{"formula": "ordered Mg0.5Cd0.5O", "sg": "#166", "xc": "r²SCAN", "aa component of the lattice thermal conductivity tensor at 300 K (BTE with r2SCAN force constants) [W/mK]": 9.04, "r2SCAN lattice thermal conductivity κ_L in the b direction at 300 K from the phonon Boltzmann equation [W/mK]": 9.04, "phonon thermal conductivity along the c axis at 300 K from r2SCAN Boltzmann transport calculations [W/mK]": 8.10, "thermal-conductivity-weighted median phonon mean free path at 300 K from r2SCAN BTE calculations [nm]": 19.8, "isotopically pure average lattice thermal conductivity at 300 K (r2SCAN, BTE) [W/mK]": 8.97, "τ_4ph⁻¹/τ_tot⁻¹ for heat-carrying modes (r2SCAN-BTE, T = 300 K) [%]": 7.7}
{"formula": "ZnGaSbTe", "sg": "#160", "xc": "r2SCAN+rVV10", "aa component of the lattice thermal conductivity tensor at 300 K (BTE with r2SCAN force constants) [W/mK]": 16.76, "r2SCAN lattice thermal conductivity κ_L in the b direction at 300 K from the phonon Boltzmann equation [W/mK]": 16.76, "phonon thermal conductivity along the c axis at 300 K from r2SCAN Boltzmann transport calculations [W/mK]": 16.29, "thermal-conductivity-weighted median phonon mean free path at 300 K from r2SCAN BTE calculations [nm]": 114.5, "isotopically pure average lattice thermal conductivity at 300 K (r2SCAN, BTE) [W/mK]": 17.18, "τ_4ph⁻¹/τ_tot⁻¹ for heat-carrying modes (r2SCAN-BTE, T = 300 K) [%]": 15.8}
{"formula": "LaPdSbO6", "sg": "#149", "xc": "r²SCAN", "aa component of the lattice thermal conductivity tensor at 300 K (BTE with r2SCAN force constants) [W/mK]": 9.98, "r2SCAN lattice thermal conductivity κ_L in the b direction at 300 K from the phonon Boltzmann equation [W/mK]": 9.98, "phonon thermal conductivity along the c axis at 300 K from r2SCAN Boltzmann transport calculations [W/mK]": 7.09, "thermal-conductivity-weighted median phonon mean free path at 300 K from r2SCAN BTE calculations [nm]": 32.7, "isotopically pure average lattice thermal conductivity at 300 K (r2SCAN, BTE) [W/mK]": 9.07, "τ_4ph⁻¹/τ_tot⁻¹ for heat-carrying modes (r2SCAN-BTE, T = 300 K) [%]": 4.0}
{"formula": "CdGaON", "sg": "#29", "xc": "r²SCAN", "aa component of the lattice thermal conductivity tensor at 300 K (BTE with r2SCAN force constants) [W/mK]": 13.02, "r2SCAN lattice thermal conductivity κ_L in the b direction at 300 K from the phonon Boltzmann equation [W/mK]": 12.20, "phonon thermal conductivity along the c axis at 300 K from r2SCAN Boltzmann transport calculations [W/mK]": 16.80, "thermal-conductivity-weighted median phonon mean free path at 300 K from r2SCAN BTE calculations [nm]": 123.0, "isotopically pure average lattice thermal conductivity at 300 K (r2SCAN, BTE) [W/mK]": 14.60, "τ_4ph⁻¹/τ_tot⁻¹ for heat-carrying modes (r2SCAN-BTE, T = 300 K) [%]": 7.2}
{"formula": "SrY2S4", "sg": "#62", "xc": "r²SCAN", "aa component of the lattice thermal conductivity tensor at 300 K (BTE with r2SCAN force constants) [W/mK]": 1.47, "r2SCAN lattice thermal conductivity κ_L in the b direction at 300 K from the phonon Boltzmann equation [W/mK]": 3.96, "phonon thermal conductivity along the c axis at 300 K from r2SCAN Boltzmann transport calculations [W/mK]": 2.06, "thermal-conductivity-weighted median phonon mean free path at 300 K from r2SCAN BTE calculations [nm]": 24.2, "isotopically pure average lattice thermal conductivity at 300 K (r2SCAN, BTE) [W/mK]": 2.51, "τ_4ph⁻¹/τ_tot⁻¹ for heat-carrying modes (r2SCAN-BTE, T = 300 K) [%]": 10.0}
{"formula": "Ca2Al2O5", "sg": "Ima2", "xc": "r²SCAN", "aa component of the lattice thermal conductivity tensor at 300 K (BTE with r2SCAN force constants) [W/mK]": 4.67, "r2SCAN lattice thermal conductivity κ_L in the b direction at 300 K from the phonon Boltzmann equation [W/mK]": 5.49, "phonon thermal conductivity along the c axis at 300 K from r2SCAN Boltzmann transport calculations [W/mK]": 6.22, "thermal-conductivity-weighted median phonon mean free path at 300 K from r2SCAN BTE calculations [nm]": 30.6, "isotopically pure average lattice thermal conductivity at 300 K (r2SCAN, BTE) [W/mK]": 5.47, "τ_4ph⁻¹/τ_tot⁻¹ for heat-carrying modes (r2SCAN-BTE, T = 300 K) [%]": 11.0}
{"formula": "spinel ZnSc2O4", "xc": "r2SCAN+rVV10", "aa component of the lattice thermal conductivity tensor at 300 K (BTE with r2SCAN force constants) [W/mK]": 16.73, "r2SCAN lattice thermal conductivity κ_L in the b direction at 300 K from the phonon Boltzmann equation [W/mK]": 16.73, "phonon thermal conductivity along the c axis at 300 K from r2SCAN Boltzmann transport calculations [W/mK]": 16.73, "thermal-conductivity-weighted median phonon mean free path at 300 K from r2SCAN BTE calculations [nm]": 99.1, "isotopically pure average lattice thermal conductivity at 300 K (r2SCAN, BTE) [W/mK]": 16.92, "τ_4ph⁻¹/τ_tot⁻¹ for heat-carrying modes (r2SCAN-BTE, T = 300 K) [%]": 5.0}
{"formula": "ordered In0.75Al0.25Bi", "sg": "#215", "xc": "r²SCAN", "remark": "without scattering by electrons; metallic, and in good metals electrons carry most of the heat; the lattice part leaves out scattering by electrons, so may be too high", "aa component of the lattice thermal conductivity tensor at 300 K (BTE with r2SCAN force constants) [W/mK]": 5.81, "r2SCAN lattice thermal conductivity κ_L in the b direction at 300 K from the phonon Boltzmann equation [W/mK]": 5.81, "phonon thermal conductivity along the c axis at 300 K from r2SCAN Boltzmann transport calculations [W/mK]": 5.81, "isotopically pure average lattice thermal conductivity at 300 K (r2SCAN, BTE) [W/mK]": 5.81, "r2SCAN Boltzmann-transport lattice thermal conductivity κ_l along the best-conducting direction at 300 K [W/mK]": 5.81}
{"formula": "Zn2TeSe", "sg": "P-4m2", "xc": "r2SCAN+rVV10", "aa component of the lattice thermal conductivity tensor at 300 K (BTE with r2SCAN force constants) [W/mK]": 13.46, "r2SCAN lattice thermal conductivity κ_L in the b direction at 300 K from the phonon Boltzmann equation [W/mK]": 13.46, "phonon thermal conductivity along the c axis at 300 K from r2SCAN Boltzmann transport calculations [W/mK]": 12.33, "thermal-conductivity-weighted median phonon mean free path at 300 K from r2SCAN BTE calculations [nm]": 145.4, "isotopically pure average lattice thermal conductivity at 300 K (r2SCAN, BTE) [W/mK]": 13.58, "τ_4ph⁻¹/τ_tot⁻¹ for heat-carrying modes (r2SCAN-BTE, T = 300 K) [%]": 17.0}
{"formula": "HgZn2Te3", "sg": "#9", "xc": "r2SCAN+rVV10", "aa component of the lattice thermal conductivity tensor at 300 K (BTE with r2SCAN force constants) [W/mK]": 1.77, "r2SCAN lattice thermal conductivity κ_L in the b direction at 300 K from the phonon Boltzmann equation [W/mK]": 1.46, "phonon thermal conductivity along the c axis at 300 K from r2SCAN Boltzmann transport calculations [W/mK]": 1.80, "thermal-conductivity-weighted median phonon mean free path at 300 K from r2SCAN BTE calculations [nm]": 97.2, "isotopically pure average lattice thermal conductivity at 300 K (r2SCAN, BTE) [W/mK]": 1.70, "τ_4ph⁻¹/τ_tot⁻¹ for heat-carrying modes (r2SCAN-BTE, T = 300 K) [%]": 25.1}
{"formula": "La2Sc2Ga2O", "sg": "#139", "xc": "r²SCAN", "remark": "without scattering by electrons; metallic, and in good metals electrons carry most of the heat; the lattice part leaves out scattering by electrons, so may be too high", "aa component of the lattice thermal conductivity tensor at 300 K (BTE with r2SCAN force constants) [W/mK]": 8.52, "r2SCAN lattice thermal conductivity κ_L in the b direction at 300 K from the phonon Boltzmann equation [W/mK]": 8.52, "phonon thermal conductivity along the c axis at 300 K from r2SCAN Boltzmann transport calculations [W/mK]": 3.64, "isotopically pure average lattice thermal conductivity at 300 K (r2SCAN, BTE) [W/mK]": 6.91, "r2SCAN Boltzmann-transport lattice thermal conductivity κ_l along the best-conducting direction at 300 K [W/mK]": 8.52}
{"formula": "ZnAlON", "sg": "#26", "xc": "r²SCAN", "aa component of the lattice thermal conductivity tensor at 300 K (BTE with r2SCAN force constants) [W/mK]": 29.00, "r2SCAN lattice thermal conductivity κ_L in the b direction at 300 K from the phonon Boltzmann equation [W/mK]": 22.18, "phonon thermal conductivity along the c axis at 300 K from r2SCAN Boltzmann transport calculations [W/mK]": 26.31, "thermal-conductivity-weighted median phonon mean free path at 300 K from r2SCAN BTE calculations [nm]": 177.1, "isotopically pure average lattice thermal conductivity at 300 K (r2SCAN, BTE) [W/mK]": 26.82, "τ_4ph⁻¹/τ_tot⁻¹ for heat-carrying modes (r2SCAN-BTE, T = 300 K) [%]": 8.4}
{"formula": "AgGaSnS4", "sg": "#82", "xc": "r²SCAN", "aa component of the lattice thermal conductivity tensor at 300 K (BTE with r2SCAN force constants) [W/mK]": 2.49, "r2SCAN lattice thermal conductivity κ_L in the b direction at 300 K from the phonon Boltzmann equation [W/mK]": 2.49, "phonon thermal conductivity along the c axis at 300 K from r2SCAN Boltzmann transport calculations [W/mK]": 2.62, "thermal-conductivity-weighted median phonon mean free path at 300 K from r2SCAN BTE calculations [nm]": 56.0, "isotopically pure average lattice thermal conductivity at 300 K (r2SCAN, BTE) [W/mK]": 2.55, "τ_4ph⁻¹/τ_tot⁻¹ for heat-carrying modes (r2SCAN-BTE, T = 300 K) [%]": 22.9}
{"formula": "GaNbO4", "sg": "#12", "xc": "r²SCAN", "aa component of the lattice thermal conductivity tensor at 300 K (BTE with r2SCAN force constants) [W/mK]": 7.65, "r2SCAN lattice thermal conductivity κ_L in the b direction at 300 K from the phonon Boltzmann equation [W/mK]": 11.10, "phonon thermal conductivity along the c axis at 300 K from r2SCAN Boltzmann transport calculations [W/mK]": 8.71, "thermal-conductivity-weighted median phonon mean free path at 300 K from r2SCAN BTE calculations [nm]": 54.2, "isotopically pure average lattice thermal conductivity at 300 K (r2SCAN, BTE) [W/mK]": 9.25, "τ_4ph⁻¹/τ_tot⁻¹ for heat-carrying modes (r2SCAN-BTE, T = 300 K) [%]": 5.7}
{"formula": "GaSiP", "sg": "#160", "xc": "r²SCAN", "aa component of the lattice thermal conductivity tensor at 300 K (BTE with r2SCAN force constants) [W/mK]": 61.96, "r2SCAN lattice thermal conductivity κ_L in the b direction at 300 K from the phonon Boltzmann equation [W/mK]": 61.96, "phonon thermal conductivity along the c axis at 300 K from r2SCAN Boltzmann transport calculations [W/mK]": 42.38, "thermal-conductivity-weighted median phonon mean free path at 300 K from r2SCAN BTE calculations [nm]": 519.7, "isotopically pure average lattice thermal conductivity at 300 K (r2SCAN, BTE) [W/mK]": 57.95, "τ_4ph⁻¹/τ_tot⁻¹ for heat-carrying modes (r2SCAN-BTE, T = 300 K) [%]": 6.8}
{"formula": "iridarsenite (IrAs2)", "sg": "P21/c", "xc": "r²SCAN", "aa component of the lattice thermal conductivity tensor at 300 K (BTE with r2SCAN force constants) [W/mK]": 28.15, "r2SCAN lattice thermal conductivity κ_L in the b direction at 300 K from the phonon Boltzmann equation [W/mK]": 30.81, "phonon thermal conductivity along the c axis at 300 K from r2SCAN Boltzmann transport calculations [W/mK]": 31.21, "thermal-conductivity-weighted median phonon mean free path at 300 K from r2SCAN BTE calculations [nm]": 136.1, "isotopically pure average lattice thermal conductivity at 300 K (r2SCAN, BTE) [W/mK]": 29.97, "τ_4ph⁻¹/τ_tot⁻¹ for heat-carrying modes (r2SCAN-BTE, T = 300 K) [%]": 2.2}